r²SCAN+U+rVV10 gives Rb2W2NCl5 in P4/mmm a formation energy of -1.03 eV/atom. DFT (r2SCAN) predicts that Cu₂SO₄ in Fddd, no. 70 has a formation energy of -0.97 eV/atom. Experimentally, it has a formation enthalpy of -748 kJ/mol (298.15 K). DFT (PBE) predicts that SrBe₂P₂ in I4/mmm, no. 139 has a formation energy of -0.73 eV/atom. r²SCAN+U predicts that Mg₃NiO₄ in P2/c, no. 13 has a formation energy of -2.60 eV/atom. DFT (r2SCAN) gives Rb₃ZnF₅ in P4/mmm, no. 123 a formation energy of -2.86 eV/atom. DFT (PBE) predicts that NaMn₂O₄ in C2/m, no. 12 has a formation energy of -1.73 eV/atom. r²SCAN+U predicts that Ag₄U₃O₁₁ in P4/mmm, no. 123 has a formation energy of -2.09 eV/atom. r²SCAN+rVV10 predicts that 2H-BaMnO₃ in P6₃/mmc, no. 194 has a formation energy of -2.69 eV/atom. DFT (r2SCAN) predicts that Nb2NiBe3 in P63/mmc has a formation energy of -0.27 eV/atom. r²SCAN+rVV10 gives Au2ReBr6 in P-1 a formation energy of -0.20 eV/atom. hybrid DFT (HSE06) gives cubic perovskite CsHgF₃ a formation energy of -2.07 eV/atom. hybrid DFT (HSE06) gives CaCdO₂ in Pmmn, no. 59 a formation energy of -2.03 eV/atom. r²SCAN+rVV10 gives Cr₃TeBr₄Cl₃ in P3m1, no. 156 a formation energy of -1.16 eV/atom. DFT (r2SCAN) predicts that La9Cu2S8 in R-3m has a formation energy of -2.07 eV/atom. r²SCAN+rVV10 gives NaH2PO4 in Cc a formation energy of -1.95 eV/atom. Experiment gives NaH2PO4 (P21/c) a formation enthalpy of -1536.8 kJ/mol (298 K). DFT (r2SCAN) predicts that LiMo₂S₄F in R-3m, no. 166 has a formation energy of -1.50 eV/atom. DFT (r2SCAN) gives Ti₂In in P-3m1, no. 164 a formation energy of -0.22 eV/atom. r²SCAN+U+rVV10 predicts that Ti₂VO₆ in C2/m, no. 12 has a formation energy of -2.98 eV/atom. r²SCAN+rVV10 predicts that Ca₃Bi₆Te₂Cl₈ in C2/m, no. 12 has a formation energy of -1.51 eV/atom. r²SCAN+rVV10 predicts that Bi₂MgTe₄ in R-3m, no. 166 has a formation energy of -0.48 eV/atom. r²SCAN+rVV10 gives Pb2OsBr6 in Fm-3m a formation energy of -0.47 eV/atom. r²SCAN+rVV10 gives PbPt₂I₆ in P-1, no. 2 a formation energy of -0.26 eV/atom. r²SCAN+rVV10 predicts that SrSb₂O₄ in C2, no. 5 has a formation energy of -1.92 eV/atom. r²SCAN+rVV10 predicts that K2Tl8Se5 in C2 has a formation energy of -0.59 eV/atom. DFT (PBE) predicts that Ni₃Si₂P₂ in C2/m, no. 12 has a formation energy of -0.39 eV/atom. DFT (r2SCAN) gives NbSeIBr₂ in P2/c, no. 13 a formation energy of -0.89 eV/atom. DFT (r2SCAN) gives ScZrCoSi₂ in C2/m, no. 12 a formation energy of -0.86 eV/atom. DFT (PBE) predicts that HfTaFe₂Sb₂ in I-42d, no. 122 has a formation energy of -0.32 eV/atom. HSEsol gives FrCs2Cd3As3 in P-62m a formation energy of -0.44 eV/atom. DFT (PBE) gives Al₂V₄O₁₃ in C2, no. 5 a formation energy of -2.45 eV/atom. DFT (PBE) gives SrAuGe₃ in I4mm, no. 107 a formation energy of -0.41 eV/atom. DFT (r2SCAN) gives Sc₄Be₃Ge₄ in C2/m, no. 12 a formation energy of -0.58 eV/atom.